Simulation summary

At the LAK level, cubic Sn3C5 in P-43m shows a calculated band gap Eg of 0.00 eV. According to WC, orthorhombic AlB5N3P3 in Amm2 (P = 3 GPa) has a calculated band gap Eg of 0.00 eV. At the GFN1-xTB (tight binding) level, trigonal WMo3S4Se4 in P3m1 ((0001) plane strained biaxially by +1%) (remark: doubtful: it relaxed to a cell whose proportions differ from the given one's by over 8%) shows a calculated band gap Eg of 0.63 eV. At the HSE06 hybrid DFT level, monoclinic TiSi2O6 in C2 (at the lattice parameters of SnSi2O6) shows a calculated band gap Eg of 6.15 eV. According to revPBE, orthorhombic Co3Pd3In2Bi2 in Pmm2 has a calculated band gap Eg of 0.00 eV. According to HSE06@PBE, α-LiAlO2 in R-3m (-1.2% biaxial strain in the (0001) plane) has a calculated band gap Eg of 8.66 eV. At the DFT-LDA level, Li8TaO6 in R-3 shows a calculated band gap Eg of 0.00 eV. At the LAK level, cubic TiRhPdSn in F-43m (P = 15 GPa) shows a calculated band gap Eg of 0.00 eV. At the r2SCAN meta-GGA level, orthorhombic BaPdO2 in Imma (at the lattice parameters of PbPdO2) shows a calculated band gap Eg of 0.45 eV. According to HSE06@PBE, LiNbO3-type ZnGeO3 has a calculated band gap Eg of 3.49 eV. According to SCAN, LuScO3 in P3m1 has a calculated band gap Eg of 4.07 eV. Experimentally, ZnS (P63mc) has a band gap of 3.84 eV (6H). At the PBE+D4 level, 6H-ZnS in P63mc (starting from P63mc structure 2) shows a calculated band gap Eg of 2.20 eV. When unstrained HfAl3 (I4/mmm) is measured, the band gap is 0 eV (metallic, no gap). At the DFT (PBEsol) level, D023 HfAl3 in I4/mmm (-1% uniaxial strain along [001]) shows a calculated band gap Eg of 0.00 eV. At the GW (G0W0 from PBEsol) level, Tl3AsSe2S in Cm shows a calculated band gap Eg of 0.77 eV. At the PBE0@PBE level, La2YAl3O9 in P-3m1 (-0.8% uniaxial strain along [11-20]) shows a calculated band gap Eg of 5.61 eV. According to HSE06 hybrid DFT, monoclinic Al8Te2Se5S in Pm has a calculated band gap Eg of 1.66 eV.